| Crystal | Space group | Case | Method | Remark | Calculated direct band gap [eV] | measured |
|---|---|---|---|---|---|---|
| NbS₂Cl₂ | C2/m, No. 12 | after r2SCAN+rVV10 structural relaxation | PBE0 | it relaxed far from the starting structure | 3.14 | - |
| K2CuGa3Se6 | C2/c | - | HSE06+D3 | - | 2.53 | - |
| Li2In2GeSe6 | Cc | - | PBE0 | - | 2.86 | band gap 2.3 eV |
| barium chromate (BaCrO₄) | Pnma, No. 62 | single point on the r2SCAN geometry | CAM-B3LYP | - | 7.59 | band gap 2.6 eV |